Simulation summary

The (10-10) surface plane of Mn3Cu4Ge2 (P-62m, hexagonal) (12.0 Å thick layer) was studied in r²SCAN, where its total magnetic moment per atom equals 1.3 Bohr magnetons per atom.
Within HLE17, CoPt2Cu (P4/mmm, tetragonal) is found to have a total magnetic moment per atom of 0.6 Bohr magnetons per atom.